Relaxed structures from a DFT study of these cases:
- the reaction Hf(tfac)* + F* + Htfac(g) → Hf(tfac)2* + HF(g) (tfac = trifluoroacetylacetonate) at a top Hf atom (originally bonded to 6 F; already out on the surface, 6.3 Å from its lattice site) on fluorinated monoclinic HfO2(-111), with 18.3 F per nm²
- the reaction Hf(tfac)2* + 2 F* → Hf vacancy + HfF2(tfac)2(g) (tfac = trifluoroacetylacetonate) at a top Hf atom (originally bonded to 6 F; already out on the surface, 6.3 Å from its lattice site) on fluorinated monoclinic HfO2(-111), with 18.3 F per nm²
- the reaction Hf* + 4 F* → Hf vacancy + HfF4(g) at a top Hf atom (originally bonded to 6 F; already out on the surface, 6.3 Å from its lattice site) on fluorinated monoclinic HfO2(-111), with 18.3 F per nm²
- the reaction Hf* + 4 F* + 2 Htfac(g) → Hf vacancy + HfF2(tfac)2(g) + 2 HF(g) (tfac = trifluoroacetylacetonate) at a top Hf atom (originally bonded to 6 F; already out on the surface, 6.3 Å from its lattice site) on fluorinated monoclinic HfO2(-111), with 18.3 F per nm²
- a top Hf atom (originally bonded to 6 F; already out on the surface, 6.3 Å from its lattice site) carrying 1 tfac (the surface has 1 F fewer; tfac = trifluoroacetylacetonate) on fluorinated monoclinic HfO2(-111), with 18.3 F per nm²
- a top Hf atom (originally bonded to 6 F; already out on the surface, 6.3 Å from its lattice site) carrying 2 tfac (the surface has 2 F fewer; tfac = trifluoroacetylacetonate) on fluorinated monoclinic HfO2(-111), with 18.3 F per nm²

They can include metastable forms and reference structures, such as a clean host or a free molecule. Learned potentials proposed many of the starting structures, and made any amorphous part.

A slab (C10F52H8Hf36O52), relaxed in r2SCAN+rVV10 with the first 48 atoms held:
158
Lattice="11.8704 0 0 -4.9449 11.0328 0 0 0 30" pbc="T T F"
F 9.338 1.95 6.002
F 3.736 5.632 6
F -1.868 9.308 6
F 6.496 1.331 6.55
F 0.893 5.012 6.549
F 7.156 8.689 6.55
F 2.478 2.904 6.79
F 8.741 6.584 6.793
F 3.136 10.257 6.793
F -0.059 2.375 6.91
F 6.208 6.051 6.912
F 0.603 9.726 6.913
F 7.902 3.656 7.112
F 2.297 7.333 7.113
F -3.308 11.009 7.113
F 10.588 0.273 7.436
F 4.982 3.952 7.436
F -0.624 7.63 7.437
O 4.238 0.622 7.831
Hf 9.644 2.478 7.787
O -1.368 4.301 7.831
Hf 4.039 6.155 7.787
O 4.898 7.978 7.832
Hf -1.566 9.832 7.787
Hf 6.326 0.195 8.047
Hf 0.721 3.875 8.045
Hf 6.986 7.552 8.046
Hf 3.796 2.488 8.232
Hf -1.809 6.166 8.234
Hf 4.457 9.844 8.233
F 8.348 0.873 8.5
F 2.743 4.551 8.499
F -2.862 8.229 8.502
Hf 0.484 0.349 8.714
Hf 6.749 4.027 8.713
Hf 1.143 7.705 8.713
F 1.806 2.053 8.871
O 5.873 2.157 8.941
F 8.072 5.729 8.873
O 0.267 5.835 8.941
F 2.467 9.407 8.875
O 6.533 9.512 8.942
O -0.677 2.062 9.205
O 5.588 5.74 9.205
O -0.017 9.419 9.206
O 8.494 3.226 9.455
O 2.889 6.904 9.455
O -2.716 10.583 9.456
O 4.48 10.279 10.144
O 3.785 2.93 10.176
O -1.798 6.536 10.184
O 6.537 0.207 10.446
O 0.976 3.853 10.493
O 7.3 7.554 10.48
O 0.224 0.234 10.787
O 6.474 3.95 10.817
O 0.867 7.615 10.817
Hf 5.435 2 11.105
Hf -0.07 5.628 11.096
Hf 6.172 9.308 11.07
O 4.885 7.771 11.163
O 4.166 0.427 11.329
Hf -0.333 2.236 11.296
Hf 5.987 5.995 11.301
Hf 0.352 9.672 11.327
O 9.564 1.684 11.469
Hf 8.516 3.495 11.516
O -1.345 4.041 11.474
Hf 2.939 7.167 11.505
Hf -2.707 10.835 11.533
Hf 8.298 0.122 11.613
O 4.057 5.378 11.566
O -1.596 9.055 11.573
Hf -2.852 7.46 11.725
Hf 2.742 3.819 11.763
O 8.064 5.531 12.016
O 2.403 9.247 11.958
O 1.715 1.903 12.054
O 7.172 1.921 12.282
O 1.685 5.608 12.302
O -3.993 9.268 12.368
O -1.125 6.555 12.606
O 5.074 10.201 12.56
O 4.394 2.866 12.675
O -0.438 1.392 13.317
O 6.1 6.372 13.34
O 0.498 10.053 13.387
O 3.488 7.62 13.501
O 8.624 3.597 13.605
O -2.481 10.967 13.714
O 8.076 0.096 13.754
O 2.275 3.608 13.93
O -3.159 7.263 13.87
F 0.926 7.465 13.966
Hf 2.288 9.193 14.091
Hf 1.372 1.71 14.159
F 6.263 3.798 14.168
F 0.012 4.949 14.245
Hf 7.768 5.397 14.152
Hf 5.312 11.011 14.336
F 5.524 1.398 14.505
Hf 7.619 2.02 14.45
F 6.268 8.824 14.474
Hf -1.095 6.797 14.558
Hf 4.288 3.347 14.693
Hf -3.426 9.189 14.689
O 3.968 5.313 14.778
Hf 1.887 5.579 14.856
Hf 4.913 7.116 14.939
O -1.369 8.737 14.874
Hf -0.641 10.662 15.128
F -4.684 10.917 15.234
F 3.206 1.677 15.343
F 4.069 9.468 15.286
O 9.462 1.498 15.362
F -2.395 5.489 15.409
F 0.522 2.461 15.704
F 6.602 5.934 15.7
F 2.706 7.298 15.748
F 1.165 9.599 15.732
F 7.912 3.45 16.03
F 0.267 6.468 16.067
F -2.486 10.435 16.126
F 7.214 1.173 16.297
F 8.025 8.26 16.295
F 5.057 3.238 16.437
F 2.065 4.549 16.446
F 5.087 7.586 16.781
F 4.717 0.211 16.891
Hf 8.913 2.072 17.333
H 2.55 8.617 17.781
H 1.303 0.683 17.899
O 10.882 1.689 17.889
F -1.926 6.624 17.892
O 9.528 3.935 18.028
O 8.816 0.126 18.092
H 2.154 2.249 18.072
C 0.035 2.362 18.252
C 1.321 1.637 18.419
C -1.225 4.418 18.423
C -0.04 3.738 18.543
H 4.084 8.716 18.623
C 2.917 10.5 18.63
C 3.042 9.023 18.672
O 7.443 2.321 18.768
H 0.853 4.262 18.843
C -1.314 5.891 18.831
F -0.109 6.43 19.058
C 6.725 0.098 19.172
C 6.603 1.464 19.217
F 4.87 3.077 19.227
H 1.484 1.451 19.486
H 2.536 8.604 19.54
H 0.997 10.519 19.592
C 5.416 2.1 19.944
F -2.032 5.997 19.959
F 4.458 1.203 20.226
F 5.839 2.625 21.11

A slab (C10F52H8Hf36O52), relaxed in r2SCAN+rVV10 with the first 48 atoms held:
158
Lattice="11.8704 0 0 -4.9449 11.0328 0 0 0 30" pbc="T T F"
F 9.338 1.95 6.002
F 3.736 5.632 6
F -1.868 9.308 6
F 6.496 1.331 6.55
F 0.893 5.012 6.549
F 7.156 8.689 6.55
F 2.478 2.904 6.79
F 8.741 6.584 6.793
F 3.136 10.257 6.793
F -0.059 2.375 6.91
F 6.208 6.051 6.912
F 0.603 9.726 6.913
F 7.902 3.656 7.112
F 2.297 7.333 7.113
F -3.308 11.009 7.113
F 10.588 0.273 7.436
F 4.982 3.952 7.436
F -0.624 7.63 7.437
O 4.238 0.622 7.831
Hf 9.644 2.478 7.787
O -1.368 4.301 7.831
Hf 4.039 6.155 7.787
O 4.898 7.978 7.832
Hf -1.566 9.832 7.787
Hf 6.326 0.195 8.047
Hf 0.721 3.875 8.045
Hf 6.986 7.552 8.046
Hf 3.796 2.488 8.232
Hf -1.809 6.166 8.234
Hf 4.457 9.844 8.233
F 8.348 0.873 8.5
F 2.743 4.551 8.499
F -2.862 8.229 8.502
Hf 0.484 0.349 8.714
Hf 6.749 4.027 8.713
Hf 1.143 7.705 8.713
F 1.806 2.053 8.871
O 5.873 2.157 8.941
F 8.072 5.729 8.873
O 0.267 5.835 8.941
F 2.467 9.407 8.875
O 6.533 9.512 8.942
O -0.677 2.062 9.205
O 5.588 5.74 9.205
O -0.017 9.419 9.206
O 8.494 3.226 9.455
O 2.889 6.904 9.455
O -2.716 10.583 9.456
O 4.48 10.278 10.145
O 3.785 2.93 10.176
O -1.798 6.536 10.184
O 6.538 0.208 10.446
O 0.976 3.853 10.492
O 7.301 7.555 10.481
O 0.224 0.233 10.787
O 6.473 3.949 10.817
O 0.867 7.615 10.817
Hf 5.435 1.999 11.105
Hf -0.069 5.628 11.095
Hf 6.171 9.308 11.071
O 4.886 7.77 11.158
O 4.165 0.428 11.327
Hf -0.335 2.235 11.296
Hf 5.987 5.995 11.302
Hf 0.352 9.672 11.329
O 9.562 1.683 11.469
Hf 8.515 3.495 11.515
O -1.346 4.04 11.473
Hf 2.94 7.169 11.508
Hf -2.706 10.834 11.533
Hf 8.296 0.119 11.614
O 4.057 5.378 11.567
O -1.596 9.054 11.575
Hf -2.853 7.458 11.724
Hf 2.741 3.82 11.76
O 8.065 5.529 12.015
O 2.4 9.249 11.962
O 1.713 1.904 12.053
O 7.169 1.919 12.285
O 1.686 5.608 12.3
O -3.993 9.269 12.37
O -1.125 6.553 12.604
O 5.076 10.202 12.561
O 4.393 2.864 12.676
O -0.442 1.394 13.319
O 6.102 6.371 13.341
O 0.499 10.063 13.388
O 3.499 7.633 13.492
O 8.622 3.594 13.603
O -2.48 10.968 13.714
O 8.079 0.096 13.756
O 2.275 3.607 13.928
O -3.159 7.261 13.866
F 0.924 7.466 13.959
Hf 2.287 9.188 14.101
Hf 1.37 1.708 14.156
F 6.258 3.798 14.175
F 0.012 4.945 14.24
Hf 7.765 5.396 14.154
Hf 5.31 11.01 14.338
Hf 7.62 2.018 14.448
F 5.526 1.408 14.521
F 6.268 8.826 14.477
Hf -1.095 6.797 14.555
Hf 4.281 3.349 14.688
Hf -3.425 9.188 14.683
O 3.966 5.313 14.772
Hf 1.883 5.575 14.862
Hf 4.909 7.12 14.945
O -1.369 8.736 14.867
Hf -0.638 10.66 15.13
F -4.681 10.92 15.232
F 3.203 1.679 15.343
F 4.071 9.473 15.289
O 9.461 1.497 15.374
F -2.394 5.489 15.407
F 0.525 2.463 15.704
F 6.601 5.934 15.701
F 2.703 7.299 15.72
F 1.15 9.603 15.73
F 7.904 3.459 16.017
F 0.269 6.46 16.062
F -2.484 10.431 16.126
F 7.226 1.163 16.305
F 8.036 8.253 16.288
F 2.076 4.54 16.449
F 5.02 3.254 16.46
F 5.078 7.583 16.781
F 4.712 0.231 16.893
Hf 8.902 2.093 17.333
H 1.266 0.636 17.851
O 10.868 1.677 17.874
F -1.881 6.625 17.892
H 2.147 2.18 18.047
O 9.557 3.95 18.005
F 2.658 8.591 18.053
C 0.032 2.332 18.232
O 8.732 0.256 18.302
C 1.304 1.58 18.389
C -1.188 4.412 18.402
C -0.017 3.709 18.526
H 4.691 2.794 18.636
O 7.361 2.515 18.656
H 0.886 4.22 18.822
C -1.253 5.886 18.815
C 2.781 10.776 18.904
F -0.043 6.411 19.024
C 6.434 1.785 19.144
C 2.922 9.274 19.171
C 6.582 0.396 19.301
H 1.455 1.366 19.453
C 5.191 2.48 19.558
F 4.159 8.98 19.571
H 0.847 10.863 19.767
F -1.953 5.989 19.958
H 4.53 1.838 20.136
H 5.438 3.388 20.109
F 2.067 8.854 20.119

A slab (C10F52H8Hf36O52), relaxed in r2SCAN+rVV10 with the first 48 atoms held:
158
Lattice="11.8704 0 0 -4.9449 11.0328 0 0 0 30" pbc="T T F"
F 9.338 1.95 6.002
F 3.736 5.632 6
F -1.868 9.308 6
F 6.496 1.331 6.55
F 0.893 5.012 6.549
F 7.156 8.689 6.55
F 2.478 2.904 6.79
F 8.741 6.584 6.793
F 3.136 10.257 6.793
F -0.059 2.375 6.91
F 6.208 6.051 6.912
F 0.603 9.726 6.913
F 7.902 3.656 7.112
F 2.297 7.333 7.113
F -3.308 11.009 7.113
F 10.588 0.273 7.436
F 4.982 3.952 7.436
F -0.624 7.63 7.437
O 4.238 0.622 7.831
Hf 9.644 2.478 7.787
O -1.368 4.301 7.831
Hf 4.039 6.155 7.787
O 4.898 7.978 7.832
Hf -1.566 9.832 7.787
Hf 6.326 0.195 8.047
Hf 0.721 3.875 8.045
Hf 6.986 7.552 8.046
Hf 3.796 2.488 8.232
Hf -1.809 6.166 8.234
Hf 4.457 9.844 8.233
F 8.348 0.873 8.5
F 2.743 4.551 8.499
F -2.862 8.229 8.502
Hf 0.484 0.349 8.714
Hf 6.749 4.027 8.713
Hf 1.143 7.705 8.713
F 1.806 2.053 8.871
O 5.873 2.157 8.941
F 8.072 5.729 8.873
O 0.267 5.835 8.941
F 2.467 9.407 8.875
O 6.533 9.512 8.942
O -0.677 2.062 9.205
O 5.588 5.74 9.205
O -0.017 9.419 9.206
O 8.494 3.226 9.455
O 2.889 6.904 9.455
O -2.716 10.583 9.456
O 4.481 10.278 10.146
O 3.784 2.929 10.177
O -1.799 6.535 10.181
O 6.539 0.208 10.449
O 0.976 3.85 10.488
O 7.297 7.554 10.478
O 0.224 0.235 10.789
O 6.473 3.95 10.816
O 0.868 7.615 10.817
Hf 5.433 2.001 11.107
Hf -0.068 5.625 11.09
Hf 6.171 9.308 11.072
O 4.885 7.77 11.168
O 4.166 0.428 11.33
Hf -0.331 2.236 11.299
Hf 5.986 5.993 11.302
Hf 0.353 9.672 11.328
O 9.566 1.684 11.475
Hf 8.517 3.498 11.514
O -1.344 4.04 11.472
Hf 2.939 7.163 11.506
Hf -2.708 10.837 11.536
Hf 8.3 0.121 11.614
O 4.055 5.375 11.568
O -1.596 9.055 11.573
Hf -2.854 7.46 11.718
Hf 2.739 3.815 11.766
O 8.062 5.53 12.014
O 2.409 9.245 11.957
O 1.712 1.908 12.061
O 7.174 1.924 12.281
O 1.681 5.602 12.297
O -3.993 9.266 12.366
O -1.125 6.549 12.595
O 5.08 10.203 12.568
O 4.389 2.867 12.677
O -0.439 1.406 13.333
O 6.097 6.363 13.345
O 0.505 10.054 13.382
O 3.485 7.609 13.503
O 8.63 3.604 13.605
O -2.49 10.969 13.709
O 8.077 0.098 13.756
O 2.271 3.61 13.949
O -3.158 7.26 13.857
F 0.927 7.464 13.955
Hf 2.293 9.191 14.088
Hf 1.374 1.709 14.177
F 6.26 3.802 14.155
Hf 7.768 5.399 14.157
F 0.007 4.954 14.264
Hf 5.311 11.024 14.343
Hf 7.616 2.025 14.442
F 5.527 1.399 14.491
Hf -1.099 6.804 14.541
F 6.284 8.797 14.487
Hf 4.29 3.349 14.697
Hf -3.423 9.187 14.688
O 3.962 5.314 14.801
O -1.362 8.741 14.848
Hf 1.884 5.593 14.862
Hf 4.913 7.116 14.944
Hf -0.637 10.666 15.122
F -4.689 10.898 15.233
F 3.224 1.667 15.331
F 4.081 9.462 15.278
O 9.451 1.502 15.371
F -2.405 5.528 15.445
F 6.601 5.935 15.705
F 2.697 7.317 15.749
F 1.171 9.598 15.726
F 0.547 2.409 15.759
F 7.898 3.469 16.012
F 0.241 6.513 16.071
F -2.477 10.425 16.109
F 7.19 1.195 16.292
F 8.09 8.216 16.293
F 5.07 3.235 16.434
F 2.012 4.603 16.468
F 5.081 7.581 16.788
F 4.724 0.194 16.888
Hf 8.874 2.088 17.336
H 2.487 8.636 17.778
O 10.82 1.706 17.955
O 9.483 3.954 18.008
H -2.082 6.46 18.024
O 8.772 0.135 18.082
F 2.284 2.271 18.137
F 1.157 0.422 18.235
C -0.081 2.437 18.343
C -1.306 4.516 18.396
C -0.117 3.798 18.563
H 4.035 8.726 18.596
C 2.875 10.515 18.628
C 1.213 1.675 18.665
C -1.392 5.968 18.711
H -0.415 6.444 18.689
C 2.996 9.036 18.663
O 7.42 2.337 18.779
H 0.785 4.306 18.868
C 6.693 0.117 19.184
C 6.578 1.484 19.235
F 4.904 3.153 19.302
H 2.507 8.617 19.541
H 0.964 10.545 19.609
H -1.817 6.077 19.714
F 1.379 1.651 20.006
C 5.404 2.126 19.977
F 4.42 1.25 20.214
F 5.839 2.585 21.17

A slab (C10F52H8Hf36O52), relaxed in r2SCAN+rVV10 with the first 48 atoms held:
158
Lattice="11.8704 0 0 -4.9449 11.0328 0 0 0 30" pbc="T T F"
F 9.338 1.95 6.002
F 3.736 5.632 6
F -1.868 9.308 6
F 6.496 1.331 6.55
F 0.893 5.012 6.549
F 7.156 8.689 6.55
F 2.478 2.904 6.79
F 8.741 6.584 6.793
F 3.136 10.257 6.793
F -0.059 2.375 6.91
F 6.208 6.051 6.912
F 0.603 9.726 6.913
F 7.902 3.656 7.112
F 2.297 7.333 7.113
F -3.308 11.009 7.113
F 10.588 0.273 7.436
F 4.982 3.952 7.436
F -0.624 7.63 7.437
O 4.238 0.622 7.831
Hf 9.644 2.478 7.787
O -1.368 4.301 7.831
Hf 4.039 6.155 7.787
O 4.898 7.978 7.832
Hf -1.566 9.832 7.787
Hf 6.326 0.195 8.047
Hf 0.721 3.875 8.045
Hf 6.986 7.552 8.046
Hf 3.796 2.488 8.232
Hf -1.809 6.166 8.234
Hf 4.457 9.844 8.233
F 8.348 0.873 8.5
F 2.743 4.551 8.499
F -2.862 8.229 8.502
Hf 0.484 0.349 8.714
Hf 6.749 4.027 8.713
Hf 1.143 7.705 8.713
F 1.806 2.053 8.871
O 5.873 2.157 8.941
F 8.072 5.729 8.873
O 0.267 5.835 8.941
F 2.467 9.407 8.875
O 6.533 9.512 8.942
O -0.677 2.062 9.205
O 5.588 5.74 9.205
O -0.017 9.419 9.206
O 8.494 3.226 9.455
O 2.889 6.904 9.455
O -2.716 10.583 9.456
O 4.477 10.282 10.15
O 3.789 2.926 10.178
O -1.797 6.539 10.181
O 6.545 0.209 10.456
O 0.977 3.855 10.498
O 7.295 7.561 10.474
O 0.223 0.233 10.783
O 6.475 3.946 10.82
O 0.867 7.615 10.818
Hf 5.439 1.999 11.113
Hf -0.073 5.627 11.097
Hf 6.169 9.312 11.072
O 4.881 7.775 11.164
O 4.168 0.428 11.324
Hf -0.332 2.232 11.297
Hf 5.983 5.997 11.291
Hf 0.354 9.676 11.334
O 9.563 1.684 11.482
Hf 8.516 3.494 11.517
O -1.348 4.039 11.473
Hf 2.934 7.166 11.5
Hf -2.705 10.838 11.53
Hf 8.3 0.116 11.635
O 4.052 5.376 11.553
O -1.592 9.056 11.577
Hf -2.853 7.465 11.716
Hf 2.749 3.815 11.764
O 1.726 1.901 12.043
O 8.059 5.541 12
O 2.403 9.247 11.97
O 7.173 1.911 12.302
O 1.682 5.606 12.311
O -3.992 9.272 12.364
O -1.14 6.548 12.6
O 5.082 10.202 12.576
O 4.407 2.863 12.689
O -0.412 1.362 13.301
O 6.081 6.364 13.327
O 0.501 10.075 13.393
O 3.458 7.587 13.486
O 8.595 3.621 13.6
O -2.478 10.967 13.71
O 8.084 0.085 13.795
O 2.279 3.609 13.918
O -3.166 7.274 13.863
F 0.889 7.477 13.929
Hf 1.382 1.709 14.149
Hf 7.752 5.418 14.13
Hf 2.272 9.174 14.106
F 6.26 3.806 14.221
F 0 4.949 14.234
Hf 5.314 11.011 14.356
Hf 7.627 2.025 14.462
F 6.29 8.799 14.48
F 5.555 1.415 14.58
Hf -1.112 6.798 14.553
Hf 4.281 3.363 14.713
Hf -3.414 9.205 14.673
O 3.96 5.328 14.764
Hf 1.879 5.607 14.803
Hf 4.895 7.131 14.923
O -1.373 8.739 14.877
O 9.541 1.615 15.243
F 4.099 9.386 15.242
Hf -0.629 10.666 15.153
F -4.676 10.915 15.236
F 3.212 1.677 15.339
F -2.41 5.481 15.394
F 0.526 2.468 15.687
F 6.619 5.988 15.691
F 2.64 7.344 15.702
F 1.15 9.595 15.736
F 0.248 6.476 16.048
F 7.913 3.423 16.068
F -2.478 10.449 16.131
F 7.385 1.121 16.339
F 8.008 8.304 16.297
F 2.056 4.581 16.401
F 4.994 3.286 16.483
F 4.945 7.433 16.809
F 4.743 0.226 16.902
Hf 9.114 2.103 17.235
O 9.688 0.008 17.407
H 6.418 9.154 17.64
F -2.119 6.812 17.754
H 1.589 1.251 17.97
O -0.796 1.986 17.952
O 9.468 4.027 17.981
H 2.272 2.894 18.167
C 0.146 2.785 18.28
C -1.367 4.655 18.392
C 1.496 2.202 18.492
C -0.096 4.149 18.513
C 4.82 10.33 18.455
C 5.918 9.345 18.583
H 0.716 4.793 18.809
C -1.651 6.105 18.794
O 8.125 1.634 18.941
H 5.575 8.407 19.014
F -0.559 6.726 19.252
H 6.642 9.782 19.282
C 3.921 10.502 19.546
H 1.641 2.027 19.563
C 8.084 0.582 19.683
F -2.582 6.134 19.756
H 3.886 9.74 20.309
F 5.855 0.886 20.357
C 7.09 0.709 20.833
F 7.399 1.77 21.593
F 2.141 10.659 21.62

A slab (C10F52H8Hf36O52), relaxed in r2SCAN+rVV10 with the first 48 atoms held:
158
Lattice="11.8704 0 0 -4.9449 11.0328 0 0 0 30" pbc="T T F"
F 9.338 1.95 6.002
F 3.736 5.632 6
F -1.868 9.308 6
F 6.496 1.331 6.55
F 0.893 5.012 6.549
F 7.156 8.689 6.55
F 2.478 2.904 6.79
F 8.741 6.584 6.793
F 3.136 10.257 6.793
F -0.059 2.375 6.91
F 6.208 6.051 6.912
F 0.603 9.726 6.913
F 7.902 3.656 7.112
F 2.297 7.333 7.113
F -3.308 11.009 7.113
F 10.588 0.273 7.436
F 4.982 3.952 7.436
F -0.624 7.63 7.437
O 4.238 0.622 7.831
Hf 9.644 2.478 7.787
O -1.368 4.301 7.831
Hf 4.039 6.155 7.787
O 4.898 7.978 7.832
Hf -1.566 9.832 7.787
Hf 6.326 0.195 8.047
Hf 0.721 3.875 8.045
Hf 6.986 7.552 8.046
Hf 3.796 2.488 8.232
Hf -1.809 6.166 8.234
Hf 4.457 9.844 8.233
F 8.348 0.873 8.5
F 2.743 4.551 8.499
F -2.862 8.229 8.502
Hf 0.484 0.349 8.714
Hf 6.749 4.027 8.713
Hf 1.143 7.705 8.713
F 1.806 2.053 8.871
O 5.873 2.157 8.941
F 8.072 5.729 8.873
O 0.267 5.835 8.941
F 2.467 9.407 8.875
O 6.533 9.512 8.942
O -0.677 2.062 9.205
O 5.588 5.74 9.205
O -0.017 9.419 9.206
O 8.494 3.226 9.455
O 2.889 6.904 9.455
O -2.716 10.583 9.456
O 3.785 2.917 10.192
O -1.797 6.563 10.177
O 4.483 10.297 10.159
O 6.583 0.21 10.471
O 0.998 3.845 10.507
O 7.28 7.554 10.477
O 0.215 0.257 10.807
O 6.485 3.947 10.812
O 0.868 7.617 10.813
Hf 5.455 2.005 11.112
Hf -0.072 5.642 11.106
Hf 6.157 9.312 11.076
O 4.872 7.77 11.192
O 4.195 0.421 11.278
Hf -0.268 2.302 11.256
O -1.373 4.083 11.329
Hf 5.97 5.988 11.281
Hf 0.36 9.675 11.294
Hf 8.544 3.501 11.521
O 4.043 5.356 11.55
Hf 2.921 7.129 11.499
O -1.584 9.037 11.536
Hf -2.68 10.844 11.504
O 9.649 1.692 11.592
Hf 8.343 0.128 11.68
Hf -2.848 7.459 11.722
Hf 2.762 3.791 11.843
O 8.014 5.541 12.027
O 2.407 9.239 11.964
O 1.753 1.83 12.075
O 7.223 1.917 12.28
O 1.667 5.589 12.266
O -3.975 9.253 12.323
O -1.154 6.544 12.642
O 5.088 10.177 12.614
O 4.462 2.858 12.708
F -0.242 2.501 13.339
O 5.959 6.285 13.349
O 0.43 9.97 13.372
O 3.428 7.542 13.517
O 8.709 3.658 13.629
O -2.289 10.874 13.611
O 8.039 0.029 13.862
O -3.221 7.325 13.881
O 2.33 3.631 14.007
Hf 7.67 5.376 14.127
F 0.886 7.418 14.056
Hf 2.187 9.134 14.05
O 0.194 0.016 14.23
Hf 1.449 1.634 14.246
F -0.032 4.973 14.33
Hf 7.675 2.092 14.442
F 6.199 8.69 14.449
Hf -3.521 9.334 14.494
Hf 5.19 10.704 14.534
F 5.657 1.283 14.616
O 6.437 3.762 14.559
Hf -1.176 6.806 14.61
Hf 4.486 3.341 14.779
F 9.741 1.593 14.876
Hf 4.816 7.039 14.913
O 3.963 5.258 14.994
O -1.493 8.749 15.046
Hf 1.824 5.452 15.061
Hf -0.675 10.623 15.076
F 3.34 1.613 15.178
F 3.912 9.231 15.323
F 9.344 5.532 15.469
F 6.635 6.17 15.73
F 1.166 9.632 15.728
F 0.684 2.209 15.89
F 2.719 7.16 15.876
F -2.789 10.702 15.934
F 0.158 6.496 16.146
F 7.643 1.823 16.336
F 7.732 8.649 16.392
F 5.827 10.382 16.471
F 4.714 3.102 16.664
F 1.876 4.51 16.674
F 5.2 7.804 16.82
F 4.546 0.05 16.922
Hf 6.403 9.032 18.016
H 1.805 10.355 18.06
H 3.023 1.592 18.155
H 1.299 2.075 18.248
F -1.638 6.76 18.294
O -4.484 10.778 18.571
C 1.693 0.041 18.729
C 2.082 1.47 18.697
O 4.696 10.026 18.728
H 7.712 0.547 18.895
F 4.412 5.121 18.856
C -2.276 10.073 18.949
O 8.068 8.257 18.957
C -2.62 8.752 19.041
C 3.53 9.592 19.007
H -1.241 10.366 19.017
C 2.403 10.558 18.957
F -0.311 8.19 19.244
O 5.597 7.632 19.328
C -1.555 7.682 19.261
C 3.301 8.238 19.339
C 4.353 7.369 19.499
H 2.294 7.899 19.526
H 2.263 1.811 19.723
H 1.736 10.424 19.81
C 4.101 5.913 19.889
F 2.822 5.688 20.217
F -1.733 7.068 20.436
F 4.865 5.562 20.931
